r²SCAN+rVV10 predicts that a B_i× center in NbVC in P3m1 (relative to the pure elements, supercell of 27 atoms) (remark: doubtful: it includes the strain energy of another functional's geometry) has a formation energy of -0.66 eV.
r2SCAN meta-GGA predicts that a neutral Cd interstitial in CdZnSe2 in R3m (28-atom cell, from the pure elements) has a formation energy of 2.31 eV.
r2SCAN meta-GGA gives a V_Si× center (next to 1 Ir, 3 Ru and 6 Si) in RuIr2Si6 in P-3m1 (relative to the pure elements, supercell of 36 atoms) a formation energy of 0.91 eV.
SCAN predicts that a V_Bi× center in C15 KBi2 (24-atom supercell, Bi-rich conditions) (remark: doubtful: it includes the strain energy of another functional's geometry) has a formation energy of 1.03 eV.
DFT-LDA gives a V_In× center (site 1 of 4) in In4GaAlAs6 in P1 (relative to the pure elements, supercell of 36 atoms) a formation energy of 3.18 eV.
PET-MAD-S 1.6 (machine-learned potential) predicts that a V_Pt× center in PtSiS in P2_13 (relative to the pure elements, supercell of 24 atoms) has a formation energy of 4.91 eV.
r2SCAN meta-GGA predicts that a Sn_i× center in Si2GeSn in R3m (relative to the pure elements, supercell of 52 atoms) (remark: doubtful: it includes the strain energy of another functional's geometry) has a formation energy of 2.94 eV.
PET-OMAD-S (machine-learned potential) predicts that a neutral Te vacancy (site 5 of 7) in W2Mo2SeTe7 in Pm (24-atom cell, from the pure elements) (remark: doubtful: it includes the strain energy of another functional's geometry) has a formation energy of 2.59 eV.